Computed values

Within transition-state theory on r2SCAN+rVV10, the reaction Ru(tmm)(CO)3 → Ru(tmm)(CO)2* + CO (Ru(tmm)(CO)3 = tricarbonyl(trimethylenemethane)ruthenium) at a full inhibitor layer of aniline (bound by aniline → C6H6N* + H*; 2.7 per nm²), less one molecule per cell, on bare noncrystalline Al$_2$O$_3$ (A = 1.11 nm², P = 10 Pa) (remark: not checked against measurements; an unconfirmed saddle; one patch of a glass that a learned potential made; with estimated vibrations) is found to have a log10(r$_{net}$ / s⁻¹) per site at 150 °C, competing reactions neglected of -13.1, a log10(r$_{net}$ / s⁻¹) per site at 250 °C, competing reactions neglected of -10.5 and a log10(r$_{net}$ / s⁻¹) per site at 350 °C, competing reactions neglected of -8.7.

The reaction O-H* + Mo(C6H6)2 → O-Mo(C6H6)(C6H6·H)* on amorphous MoO3 with 4.1 OH per nm² (a model of molybdenum's native oxide) (1.46 nm² cell, gas at 10 Pa) was studied in transition-state theory on optB88-vdW//r2SCAN+rVV10 (remark: r2SCAN+rVV10 missed its lab check on sticking probabilities; a higher saddle may lie on the way; a lower path may exist; a structure isn't fully relaxed; an unconfirmed saddle; an upper limit; one patch of a glass that a learned potential made; the product can fall back, so it assumes a further step that takes 1 s; with estimated vibrations), where its log10(r$_{net}$ / s⁻¹) per site at 150 °C, competing reactions neglected equals -2.3, its log10(r$_{net}$ / s⁻¹) per site at 250 °C, competing reactions neglected equals -1.7, its log10(r$_{net}$ / s⁻¹) per site at 350 °C, competing reactions neglected equals -1.3 and its log10(r$_{net}$ / s⁻¹) per site at 450 °C, competing reactions neglected equals -0.9.